First-principles data

According to r2SCAN meta-GGA, VAgGa (P4/nmm, tetragonal) has a DOS within ~0.2 eV of E_F of 0.455 states/eV per atom, a ħω_p (directional average) of 4.485 eV, an in-plane Drude plasma frequency of 5.358 eV, a Drude ħω_p (c-axis component) of 1.712 eV, a directionally averaged resistivity–mean free path product of 13.88 10⁻¹⁶ Ω m² and a ρ_0λ within the basal plane of 9.766 10⁻¹⁶ Ω m². According to HSE06 hybrid DFT, MgAl2SnO6 (R3, rhombohedral) has a theoretical minimum direct band gap of 5.228 eV. According to HSE06 hybrid DFT, Ba4Co2Ag2CN (I4/mmm) has a volume of 24 Å³ per atom. According to HSE06 hybrid DFT, RhIn2 (Cmc21, orthorhombic) (under uniaxial strain of +3% in the [001] direction) has a lowest q = 0 optical phonon frequency ν_opt (minus sign if imaginary) of 33.40 cm-1. At the r²SCAN+D3(BJ)-ATM level, LaPtZnAl2 (I4mm, tetragonal) shows an enthalpy of formation of -0.8 eV atom⁻¹. According to PET-OMat-S (machine-learned potential), KSrBi (F-43m, cubic) (remark: without LO-TO splitting) has a highest Γ-point phonon frequency of 115 cm-1. At the r2SCAN meta-GGA level, Mg2ScWO6 (R3, rhombohedral) shows a DOS within ~0.4 eV of E_F of 0.553 states/eV per atom. According to PET-MAD-S 1.6 (machine-learned potential), Cd2Zr3O8 (C2/m, monoclinic) (under uniaxial strain of -1.6% in the [001] direction) has a volume of 14 Å³ per atom.